| crystal | space group | case | theory | remark | result | experiment |
|---|---|---|---|---|---|---|
| V3Cr5 | Im-3m, #229 | Ni substituting for Cr (next to 8 Cr), substitution level 1/20 | DFT (PBEsol) | - | energy of substitution 0.64 eV | - |
| Cs2Al2P2S | C2/m, #12 | - | WC | doubtful: it includes the strain energy of another functional's geometry | formation energy per atom -0.83 eV/atom | - |
| InSn2 | - | slab model of the (001) surface, thickness ≈ 7 Å, Si substituted for the outermost Sn | sX-LDA | doubtful | work function φ 4.82 eV | - |
| Fe6Co4PdNi | P2/m, #10 | neutral missing Co atom (site 2 of 2), supercell size: 24 atoms | DFT (PBEsol) | - | average outward displacement of the defect's nearest neighbors -0.038 Å; maximum atomic displacement in the host lattice 0.110 Å | - |
| TaAu | - | (101) film, about 12 Å thick ({111} on the underlying cubic axes), with V for the outermost Ta | DFT (PBEsol) | - | ⟨dNN⟩ 2.758 Å; thickness d from the bottommost to the topmost atom 9.340 Å; separation between a replacement atom and the closest atom in the rest of the thin film 2.666 Å | - |
| ZrInSn | Cmcm, #63 | neutral missing Zr atom, supercell size: 36 atoms | DFT (r2SCAN) | - | DOS within ~0.4 eV of EF 0.446 states/eV per atom | - |
| MnCoPtAl | F-43m, #216 | - | GAM | - | DOS within ~0.2 eV of EF 0.272 states/eV per atom; Fermi-surface average of vF 6.671 10⁵ m/s; DOS spin polarization near EF 47.66 %; largest atomic spin magnetic moment 3.640 μB | - |
| CaPb4TeSe4 | I4/m, #87 | - | PET-OMat-S (machine-learned potential) | - | Debye temperature derived from elastic moduli 188.7 K | - |
| UPAs | P4/nmm | (100) surface, 9.5 Å film | DFT (PBEsol) | - | ⟨dNN⟩ 2.657 Å; height difference between the highest and lowest nuclei in the film 7.662 Å; min. internuclear distance 2.594 Å | - |
| Nb4CoRh3 | Fmm2 | - | hybrid DFT (HSE06) | - | DOS within ~0.4 eV of EF 0.725 states/eV per atom | - |
| AuCr4GaS8 | F-43m, #216 | Co substituting for Au, substitution level 1/4 | hybrid DFT (HSE06) | not the ground state; doubtful | DOS spin polarization near EF -29.39 % | - |
| Rh8Cu (110) surface | I4/mmm, #139 | d_slab = 16.9 Å | r²SCAN+SOC | - | calculated band gap 0.00 eV | - |
| MnCo2PdNi4 | P-4m2, #115 | - | PBEsol+DMFT | - | maximum long-time d-shell magnetic moment in the paramagnetic phase 3.218 μB; largest instantaneous d-shell magnetic moment 3.468 μB | - |
| Au2PdSn (100) surface | I-4m2, #119 | d_slab = 8.2 Å | DFT (PBEsol) | doubtful | DOS within ~0.2 eV of EF 0.475 states/eV per atom | - |
| Y2SnC | P63/mmc, #194 | - | r²SCAN+SOC | - | calculated band gap 0.00 eV | - |
| Y9Al3SO2 | P-3m1, #164 | - | AM05 | - | DOS within ~0.4 eV of EF 0.611 states/eV per atom | - |
| Sn5S6Se4 | C2/m, #12 | 2D sheet, number of layers: 1 | HSE06+D3 | - | ionization energy 6.76 eV | - |
| lisiguangite (CuPtBiS3) | - | - | DFT (PBEsol) | - | formation energy per atom -0.43 eV/atom | - |
| MgSc3Ir2 | P4/mmm, #123 | - | hybrid DFT (HSE06) | - | DOS within ~0.4 eV of EF 0.315 states/eV per atom | - |
| alpha-gallium dibromide (001) surface | - | d_slab = 5.0 Å | DFT (r2SCAN) | - | surface formation energy 0.04 J/m2 | - |
| Nb2CrW2 | C2/m, #12 | - | DFT (r2SCAN) | - | ρ 12.65 g/cc; ⟨dNN⟩ 2.669 Å; a 13.17 Å; unit-cell edge length b 4.455 Å; unit-cell parameter c 5.472 Å; β (conventional cell) 98.20 ° | - |
| MgAu6Ge | P4/mmm, #123 | Sn substituting for Ge, substitution level 1/4 | hybrid DFT (HSE06) | - | DOS within ~0.4 eV of EF 0.289 states/eV per atom | - |
| Ti4Co7Ge6 | Im-3m, #229 | neutral H at an interstitial site, 34-atom host supercell, chemical potentials taken from the elemental phases | MS1 | doubtful: it includes the strain energy of another functional's geometry | defect formation energy 0.47 eV | - |
| Au4Al | Cmmm | (010) surface, 19.5 Å film | DFT (r2SCAN) | - | ⟨dNN⟩ 2.595 Å; height difference between the highest and lowest nuclei in the film 17.76 Å; min. internuclear distance 2.562 Å | - |
| Pt4Ag | C2/m, #12 | - | DFT (PBEsol) | - | bulk modulus B 246 GPa | - |
| CsRbTlSb | Imm2 | - | DFT (PBEsol) | - | formation energy per atom -0.32 eV/atom | - |
| stannite copper zinc germanium sulfide | - | Se substituting for Zn, substitution level 1/4 | r²SCAN+rVV10 | - | calculated maximum bandgap in the neighbourhood of the Fermi energy 0.818 eV; calculated energy separation between the highest filled and lowest empty states 0.818 eV | undoped Cu2ZnGeS4 (stannite, I-42m): band gap 2.25 eV (300 K, direct) |
| H2MnP2O7 | C2/c, #15 | Cr substituting for Mn, substitution level 1/4 | DFT (PBEsol) | - | total magnetic moment per cell 19 μB; largest atomic spin magnetic moment 4.248 μB | - |
| HfVSe4 | P21/m, #11 | 2D sheet, number of layers: 1 | PBEsol+DMFT | - | calculated band gap 0.00 eV | - |
| CsAgTeS3 | P21/c, #14 | Mg substituting for Ag, substitution level 1/4 | hybrid DFT (HSE06) | - | calculated energy separation between the highest filled and lowest empty states 0.000 eV; largest atomic spin magnetic moment 0.075 μB | - |
| Pt7Cu | Fm-3m | Ge substituting for Cu, 1 in 4 | DFT (PBEsol) | doubtful | energy of substitution -0.59 eV | - |
| YScAs | P4/nmm | (100) surface, 4.1 Å film | DFT (LDA) | - | DOS within ~0.2 eV of EF 1.735 states/eV per atom | - |